Simulation summary

| Compound | Symmetry | System | Theory | Remark | Result |
|---|---|---|---|---|---|
| Hf$_5$Se$_6$Te$_4$ | Cm, #8 | isolated sheet, 2-layer slab | r2SCAN+D3(BJ) | doubtful: the gap is so narrow that the bands may be crossed or inverted | calculated minimum direct band gap 0.144 eV |
| Mg$_{12}$B$_{23}$C | R32, #155 | widely separated impurity pair | r2SCAN meta-GGA | - | D(E) averaged from about 0.4 eV below to about 0.4 eV above E$_F$ 0.204 states/eV per atom; defect pairing energy (negative when pairing is favourable) -0.007 eV |
| FePd$_2$Cu | P4/mmm, #123 | - | SevenNet-0 (machine-learned potential) | doubtful: it relaxed to a cell whose proportions differ from the given one's by over 8% | K$_0$ 138 GPa |
| Zr$_2$MoGe$_2$ | P4/mbm, #127 | - | r2SCAN+SOC | - | D(E) averaged from about 0.4 eV below to about 0.4 eV above E$_F$ 0.345 states/eV per atom |